compound, space group, system, functional, remark, result
Cu₅AgP, "P4/mmm, No. 123", -, LDA, -, electronic DOS in a window of about ±0.2 eV centered on the Fermi energy 0.332 states/eV per atom
Al₂Co₅V, "R3̄m, No. 166", -, r²SCAN, doubtful, net magnetic moment μ 0.9 μB/atom
Zn3CdIr4Rh4Al4, P-43m, on the lattice of Mg3CdIr4Rh4Al4, r²SCAN, doubtful, electronic DOS in a window of about ±0.4 eV centered on the Fermi energy 0.306 states/eV per atom
Bi₈Ga₃In₅, "C2/m, No. 12", -, optPBE-vdW, doubtful: it includes the strain energy of another functional's geometry, enthalpy of formation 0.1 eV atom⁻¹
In₃Ni₈Ag, "R3m, No. 160", biaxially strained by +1.5% in the (101̄0) plane, GGA-PBEsol, -, atomic volume 13 A^3/atom
In₄Fe, "Im3̄m, No. 229", -, optB88-vdW, -, near-E_F spin polarization 59.91 %; highest spin magnetic moment among all atomic sites 1.971 Bohr magnetons
RuHfI₆, "P3̄1m, No. 162", -, LDA, -, frequency of the lowest Γ-point optical mode (negative values denote imaginary frequencies) -50.78 cm⁻¹
BaPd2In5, Immm, -, r²SCAN, -, electronic DOS in a window of about ±0.2 eV centered on the Fermi energy 0.318 states/eV per atom
YRu3Ni2, P6/mmm, on the lattice of YFe3Ni2, GGA-PBEsol, -, highest spin magnetic moment among all atomic sites 0.000 Bohr magnetons
ZnTa₂, "Fmmm, No. 69", -, MACE-MPA-0 (machine-learned potential), without LO-TO splitting, maximum zone-center phonon frequency (no LO-TO splitting) 153 cm⁻¹
Pd9Ni2S, P4/mmm, -, HSE, doubtful, net magnetic moment μ 0.4 μB/atom
Cd2ZnS2Se, Imm2, -, r²SCAN, -, hole effective mass (harmonic mean over directions) 0.351 m_0